gas-phase reaction ZrCl3(OCH2CF3) → ZrCl3 + OCH2CF3 by a collision-limit estimate on PBE0-D3(BJ) (remark: not checked against measurements) -> upper bound on log10(k∞/s⁻¹) at 200 °C -32.3, upper bound on log10(k∞/s⁻¹) at 300 °C -23.3, upper bound on log10(k∞/s⁻¹) at 400 °C -16.9